Computed values

GGA-PBEsol run on Sr2Rh2GeSi (P4mm) (remark: without LO-TO splitting) finished: highest-frequency Γ mode without LO–TO splitting = 351 cm-1
HLE16 run on tetragonal FOY, +4.5% shear strain between [110] and [001] finished: direction-averaged optical dielectric constant = 3.007, n_∞ (orientational average) = 1.734; vs observed: unstrained FOY (tetragonal, P4/nmm): refractive index 1.682 (at 589 nm, least principal value)
HISS+SOC run on L12 CdPt3 (remark: doubtful) finished: D(E) averaged from about 0.2 eV below to about 0.2 eV above E_F = 0.656 states/eV per atom, average band velocity magnitude at E_F = 4.777 10⁵ m/s
DFT-LDA run on Nb3TiCN2 (Imm2) finished: D(E) averaged from about 0.2 eV below to about 0.2 eV above E_F = 0.501 states/eV per atom